compound; symmetry; functional; remark; κph anisotropy ratio (max/min, 300 K, r2SCAN-BTE); lattice thermal conductivity along the least conductive direction at room temperature (r2SCAN) [W/(m K)]; average κL at room temperature (BTE, r2SCAN) [W/(m K)]
Yb2ZnSe4; Fd-3m; Boltzmann equation in r2SCAN; without scattering by electrons or spins; 1.00; 4.47; 4.47